First-principles data

Within transition-state theory on rev-vdW-DF2//r2SCAN+rVV10, (2,4-dimethylpentadienyl)(ethylcyclopentadienyl)ruthenium adsorbed on a full inhibitor layer of butylphosphonic acid (bound by BuPO3H2 + OH* → PC4H10O3* + H2O; 3.4 per nm²) on non-crystalline SiO₂ with 4.1 surface OH groups per square nanometer (1.45 nm² cell, gas at 10 Pa) (remark: not checked against measurements; one patch of a glass that a learned potential made; the slab has a lower form; with estimated vibrations) is found to have a log10(θ) at adsorption-desorption equilibrium for the intact molecule, 250 °C, reactions ignored of -8.9.
Tricarbonyl(1,3-cyclohexadiene)ruthenium adsorbed on a full inhibitor layer of acetylacetone (enol) (bound by Hacac + NH2* → C5H7O2* + NH3; 3.4 per nm²) on a-Si₃N₄ with an areal density of 4.3 per nm² for NH₂ and 4.3 per nm² for NH (1.16 nm² cell, gas at 10 Pa) was studied in transition-state theory on optB88-vdW//r2SCAN+rVV10 (remark: not checked against measurements; one patch of a glass that a learned potential made; the slab has a lower form; with estimated vibrations), where its log10(θ) at adsorption-desorption equilibrium for the intact molecule, 250 °C, reactions ignored equals -7.4.
Within transition-state theory on optB88-vdW//r2SCAN+rVV10, isopropoxodimethylaluminium adsorbed on a full inhibitor layer of acetic acid (bound by AcOH → C2H3O2* + ½ H2; 7.6 per nm²), less one molecule per cell, on bare Ru(0001) (1.57 nm² cell, gas at 10 Pa) (remark: not checked against measurements; the inhibitors move aside, over an unknown barrier; with estimated vibrations) is found to have a log10(θ) at adsorption-desorption equilibrium for the intact molecule, 250 °C, reactions ignored of -6.2.
Within transition-state theory on optB88-vdW//r2SCAN+rVV10, butanethiol adsorbed on bare amorphous HfO2 (1.19 nm² cell, gas at 10 Pa) (remark: not checked against measurements; one patch of a glass that a learned potential made) is found to have a log10(θ) at adsorption-desorption equilibrium for the intact molecule, 250 °C, reactions ignored of 0.0.
MoO2Br2 adsorbed on non-crystalline Al₂O₃ with 7.2 surface OH groups per square nanometer (1.11 nm² cell, gas at 10 Pa) was studied in transition-state theory on r2SCAN+rVV10 (remark: not checked against measurements; includes a surface proton's move; one patch of a glass that a learned potential made; the slab has a lower form), where its log10(θ) at adsorption-desorption equilibrium for the intact molecule, 250 °C, reactions ignored equals 0.0.
(cyclopentadienyl)tris(dimethylamido)hafnium adsorbed on a full inhibitor layer of butanal (bound by butanal → C4H7O* + ½ H2; 4.0 per nm²) on bare W(110) (1.48 nm² cell, gas at 10 Pa) was studied in transition-state theory on r2SCAN+rVV10 (remark: not checked against measurements; with estimated vibrations), where its log10(θ) at adsorption-desorption equilibrium for the intact molecule, 250 °C, reactions ignored equals -9.4.